First-principles data

We ran r²SCAN+D4 on Si5Se6 (space group No. 166) (no spin) and found that its density is 3.72 g cm⁻³. When In2Ga4O9 (indium gallium oxide) (space group No. 165) is calculated with r²SCAN, the density is 6.80 g cm⁻³, the energy above the lowest-energy combination of other phases is 51 meV per atom and the energy of cohesion is 4.74 eV per atom. We ran r²SCAN on NaCuHfSe3 (sodium copper hafnium selenide) (space group No. 62) and found that its density is 6.24 g cm⁻³, its energy above the lowest-energy combination of other phases is -20 meV per atom and its energy of cohesion is 4.38 eV per atom. We ran r²SCAN on intermetallic Dy4PdGa12 (space group No. 229) and found that its density is 8.46 g cm⁻³, its energy above the lowest-energy combination of other phases is -11 meV per atom and its total DOS at the Fermi energy is 0.18 per eV per atom. When MgZnS2 (magnesium zinc sulfide) (space group No. 33) is calculated with r²SCAN+rVV10, the density is 3.05 g cm⁻³, the energy above the lowest-energy combination of other phases is 38 meV per atom and the energy of cohesion is 3.71 eV per atom. When Sc3BO6 (space group No. 62) is calculated with r²SCAN+rVV10, the density is 3.73 g cm⁻³, the energy above the lowest-energy combination of other phases is 35 meV per atom and the energy of cohesion is 7.17 eV per atom. We ran r²SCAN+rVV10 on Ag5SbS4 (space group No. 9) and found that its density is 6.37 g cm⁻³, its energy above the lowest-energy combination of other phases is 5 meV per atom and its energy of cohesion is 3.27 eV per atom. In experiments on Ag5SbS4 (stephanite, Cmc21), the density is 6.25 g/cm³ (specific gravity of mineral). We ran r²SCAN+rVV10 on Ca4In3Ge4 (space group C2/m) and found that its density is 5.00 g cm⁻³, its energy above the lowest-energy combination of other phases is 18 meV per atom, its energy of cohesion is 3.61 eV per atom and its total DOS at the Fermi energy is 0.27 per eV per atom. We ran r²SCAN on Ti6TlBi (space group Amm2) and found that its density is 7.76 g cm⁻³, its energy above the lowest-energy combination of other phases is 24 meV per atom, its energy of cohesion is 4.17 eV per atom and its total DOS at the Fermi energy is 0.74 per eV per atom. When Sc3N2S (space group P-3m1) is calculated with r²SCAN, the density is 4.06 g cm⁻³, the energy above the lowest-energy combination of other phases is 29 meV per atom, the energy of cohesion is 6.23 eV per atom and the total DOS at the Fermi energy is 0.20 per eV per atom. We ran r²SCAN on zircon-type ScPO4 (space group I41/amd) and found that its density is 3.70 g cm⁻³, its energy above the lowest-energy combination of other phases is -151 meV per atom and its energy of cohesion is 6.28 eV per atom. When it is measured, the density is 3.71 g/cm³ (pretulite, calculated from X-ray cell). When MgSb (space group P4/nmm) is calculated with r²SCAN, the density is 4.74 g cm⁻³, the energy above the lowest-energy combination of other phases is 205 meV per atom, the energy of cohesion is 2.35 eV per atom and the total DOS at the Fermi energy is 0.20 per eV per atom. We ran r²SCAN+rVV10 on Mg2Pd (space group Fd-3m) and found that its density is 4.78 g cm⁻³, its energy above the lowest-energy combination of other phases is -5 meV per atom, its energy of cohesion is 3.20 eV per atom and its total DOS at the Fermi energy is 0.37 per eV per atom. We ran r²SCAN on intermetallic HfCu4Be (space group No. 160) and found that its density is 9.86 g cm⁻³, its energy above the lowest-energy combination of other phases is -10 meV per atom, its energy of cohesion is 4.47 eV per atom and its total DOS at the Fermi energy is 0.07 per eV per atom. We ran r²SCAN on Co3AlSi5 (cobalt aluminum silicide) (space group No. 44) and found that its density is 4.94 g cm⁻³, its energy above the lowest-energy combination of other phases is 34 meV per atom, its energy of cohesion is 4.95 eV per atom and its total DOS at the Fermi energy is 0.45 per eV per atom. We ran r²SCAN on Y3Co2Ge3 (space group Cmcm) and found that its density is 6.54 g cm⁻³, its energy above the lowest-energy combination of other phases is 11 meV per atom, its energy of cohesion is 4.91 eV per atom and its total DOS at the Fermi energy is 0.32 per eV per atom. We ran r²SCAN+rVV10 on intermetallic HoZnIn5 (space group No. 123) and found that its density is 8.07 g cm⁻³, its energy above the lowest-energy combination of other phases is 67 meV per atom and its total DOS at the Fermi energy is 0.30 per eV per atom. We ran r²SCAN on CsCu3TiSe4 (cesium copper titanium selenide) (space group No. 11) and found that its density is 5.07 g cm⁻³, its energy above the lowest-energy combination of other phases is -15 meV per atom and its energy of cohesion is 3.90 eV per atom. We ran r²SCAN on Rb2InGe4As7 (space group No. 8) and found that its density is 4.54 g cm⁻³, its energy above the lowest-energy combination of other phases is 38 meV per atom, its energy of cohesion is 3.09 eV per atom and its total DOS at the Fermi energy is 0.08 per eV per atom. When intermetallic Mn3Ag (space group No. 221) is calculated with r²SCAN, the density is 7.19 g cm⁻³, the energy above the lowest-energy combination of other phases is 106 meV per atom, the energy of cohesion is 3.06 eV per atom and the total DOS at the Fermi energy is 0.59 per eV per atom. When Ta3Ge (tantalum germanide) (space group No. 82) is calculated with r²SCAN, the density is 14.79 g cm⁻³, the energy above the lowest-energy combination of other phases is 19 meV per atom, the energy of cohesion is 7.25 eV per atom and the total DOS at the Fermi energy is 0.61 per eV per atom. Experimentally, it has a density of 14.83 g/cm³ (Fe3P type, X-ray density, X-ray powder diffraction). When NaBiO2 (sodium bismuth oxide) (space group No. 15) is calculated with r²SCAN+rVV10, the density is 7.25 g cm⁻³, the energy above the lowest-energy combination of other phases is -34 meV per atom and the energy of cohesion is 3.87 eV per atom. We ran r²SCAN+rVV10 on TlGa(SeO4)2 (space group No. 150) and found that its density is 5.22 g cm⁻³ and its energy of cohesion is 3.81 eV per atom. When PbPr2O2 (lead praseodymium oxide) (space group No. 139) is calculated with r²SCAN, the density is 7.31 g cm⁻³, the energy above the lowest-energy combination of other phases is -21 meV per atom and the total DOS at the Fermi energy is 0.31 per eV per atom.